Simulation summary

Q: What does r2SCAN ΔSCF on r2SCAN+rVV10 geometries give for a surface Cu atom (bonded to H and 9 Cu, and to B of the adsorbate; 0.1 Å above the adsorbate-free surface's top heavy atom; one of 3 alike) beside intact adsorbed BH3 on clean Cu(111) (θ = 1.14 nm⁻²) (remark: its lab check passed, but had no case like this)?
A: The Cu 2p3/2 binding energy (referenced to the Fermi level, calibrated to one measured line) is 932.84 eV, the Cu 2p3/2 binding energy shift relative to the substrate peak is 0.03 eV, the initial-state part of BE(Cu 2p3/2) − BE(substrate Cu 2p3/2) is 0.12 eV and the Cu 2p3/2 core-level shift from the substrate line (final-state part only) is -0.09 eV.